Calculated properties

- isolated Mg adatom on the bare NiAl(110) surface: RPBE (remark: the same calculation in r2SCAN+rVV10 missed its lab check on barriers) adatom migration barrier for hopping in the most favourable direction 0.247 eV, activation energy for surface diffusion by hopping, second-lowest-barrier direction 0.459 eV
- NbN in P-6m2, hexagonal, hafnium dopant on a niobium site: PBEsol on r2SCAN geometries (remark: not checked against measurements) dissolution energy of Hf with elemental bulk Hf and Nb as reference states -0.37 eV
- MgO in Fm-3m, B on Mg's site next to F on O's site, charge +2, Cs symmetry, local vibrational mode: the 3rd highest of 4, mostly of atoms other than the defect's B and F: RPBE at r2SCAN's lattice (remark: its lab check passed, but had no case like this) harmonic vibrational wavenumber 844 1/cm
- clean Co(0001) surface, surface Co atom (bonded to 9 Co, and to C and Co of the adsorbate; level with the adsorbate-free surface's top heavy atom; one of 2 alike) beside intact adsorbed CoCp(CO)2, adsorbed at a surface density of 1.19 × 10¹⁴ per cm²: r2SCAN ΔSCF on r2SCAN+rVV10 geometries (remark: its lab check passed, but had no case like this; its calibration, in a metal, may not carry over; about the mean of a spin-split line) BE(Co 2p3/2) relative to the Fermi edge with single-line experimental calibration 778.35 eV
- amorphous Ru36Ta54N10, melt-quenched: DFT (PBEsol) (remark: a learned potential made the glass) minimum N–N pair distance r_min 2.49 Å, N–Ru distance of closest approach 2.04 Å, N–Ta distance of closest approach 1.98 Å, minimum Ru–Ru pair distance r_min 2.40 Å, Ru–Ta distance of closest approach 2.38 Å, minimum Ta–Ta pair distance r_min 2.59 Å
- 4H-SiC in P6_3mc, hexagonal, carbon antisite on the silicon site next to a fluorine dopant on a carbon site, hk configuration, Si(h) and C(k) sites, total magnetic moment 1 μ_B for q = +2 and 0 μ_B for q = +1: DD-r2SCAN (remark: may be a broken-symmetry spin state) mass-weighted structural difference ΔQ = (Σ m_i ΔR_i²)^½ between charge states +2 and +1 3.46 amu^½ Å, peak atomic displacement for the +2/+1 charge-state pair 0.69 Å
- Zn2SnO4 (P4122) with 6.25% of the Zn sites occupied by Ce (1.5×10²¹ cm⁻³), neutral impurity under periodic boundary conditions, site surrounded by 4 O, site-symmetry group 2, cell held at the undoped r2SCAN lattice, without spin-orbit coupling: HSE06 on r2SCAN geometries (remark: this method missed its lab check) Fermi level position above the VBM 4.604 eV, shift of the absorption edge to higher energy 1.375 eV, m*_opt (electrons) 0.445 mₑ, ω_p (unscreened) 2.19 eV
- m-HfO2(-111) surface, modified from bare by replacing O with 2 Br (5.3 nm⁻²), recoil ejection of HfBr2 from the surface, outward normal kick, whole HfBr2 moiety, anchored by 3 Hf-Br and 1 Hf-O bonds, Hf 2.07 Å below the highest atom, 1.31 nm² cell, 0 K: HSE06 on r2SCAN geometries (remark: not checked against measurements) rigid separation energy of neutral HfBr2 from the surface (no atoms relaxed) 11.04 eV
- unsupported (100) nanosheet comprising 6 cationic layers of orthorhombic Pca21-ZrO2, polar axis c, unpassivated 1×2 cell, 1 Ce replacing Zr in a 51 Å² cell, dopants at mid-thickness: LDA on r2SCAN+rVV10 geometries (remark: not checked against measurements; the doped film is only metastable) dopant solution energy per Ce atom, fluorite CeO2 consumed and monoclinic ZrO2 released 0.488 eV per Ce, magnitude of the dopant-induced change in the vacuum potential step across the slab 0.05 eV
- Ru(cymene)(chd)* → Ru(cyclo[C(C(CH3)2)CHCHC(CH3)CHCH])(chd)* + H* on Ru(0001) with 5.7 CO/nm² preadsorbed, 1.59 nm² cell, chd: 1,3-cyclohexadiene, cymene: p-cymene: harmonic transition-state theory on optB88-vdW//rev-vdW-DF2 (remark: the same calculation in rev-vdW-DF2 missed its lab check on clean surfaces' barriers; any barrier to entering the layer is left out; may be too fast, as any rise to the separated fragments isn't counted) base-10 logarithm of the reaction probability per incident gas molecule at 300 °C, if not blocked by the layer 0.0
- chlorine incorporated in place of oxygen in an amorphous InGaZnO4 network quenched at 270 kelvin per picosecond: HSE06 (relaxed in HSE06) (remark: a learned potential made the glass; not checked against measurements; a lower hop is often missed; one hop doesn't show how mobile it is; the sites that gave a value needn't be typical) site-to-site standard deviation of the lowest single-hop migration barrier of Cl in charge state +1 0.75 eV
- WC in P-6m2, hexagonal, self-supporting film (orientation (0001), thickness 1.28 nm), 9 atomic layers thick, W-terminated top and bottom, top side covered with 6.8 ordered N adatoms per nm², current in the [1-100] direction at 300 K: RPBE on rescaled r2SCAN geometries (remark: not checked against measurements) ballistic electrical conductance per unit width with a rigid -0.2 eV shift of the Fermi level 7.45 G₀/nm, ballistic electrical conductance per unit width with a rigid -0.1 eV shift of the Fermi level 7.19 G₀/nm, ballistic electrical conductance per unit width with a rigid +0.1 eV shift of the Fermi level 6.85 G₀/nm, ballistic electrical conductance per unit width with a rigid +0.2 eV shift of the Fermi level 5.66 G₀/nm